* pyrite-type lead dioxide, iridium incorporated on the lead sublattice (IrPb), substituted fraction x = 1/8: PBEsol (remark: doubtful: the moment doesn't fit the electron count, so bands are partly filled on this k-mesh) M$_{tot}$ per cell 1.465 Bohr magnetons, maximum spin magnetic moment on a single atom 0.652 Bohr magnetons
* tetragonal UNa$_4$O$_5$ (I4/m, No. 87), niobium incorporated on the uranium sublattice (NbU), substituted fraction x = 1/4: PBEsol M$_{tot}$ per cell 0.998 Bohr magnetons, maximum spin magnetic moment on a single atom 0.172 Bohr magnetons